DFT results

ReSTe (space group R3m, No. 160), two-dimensional crystal, 4 layers / rev-vdW-DF2 / cleavage energy 0.5 J/m²
Fe2AsI (space group P4mm), sheet, 4 layers / PBE+D3(BJ) / cleavage energy 0.7 J/m²
GeSSe (space group P3m1), sheet, 1 layer / r2SCAN+D3(BJ) / cleavage energy 0.3 J/m²
W2SSe3 (space group C2/m), sheet, 1 layer / PBE+D3(BJ) / cleavage energy 0.6 J/m²
InSbTe₃ (space group C2/m, No. 12), two-dimensional crystal, 1 layer / PBE+D3(BJ) / cleavage energy 0.4 J/m²
WMoSe₄ (space group Pmma, No. 51), two-dimensional crystal, 1 layer / r2SCAN+rVV10 / cleavage energy 0.4 J/m²
CdBiO2Cl (space group P21/m), sheet, 2 layers / PBE+D3 / cleavage energy 0.9 J/m²
CuSnO₂ (space group P4mm, No. 99), two-dimensional crystal, 3 layers / PBE+D3(BJ) / cleavage energy 0.4 J/m²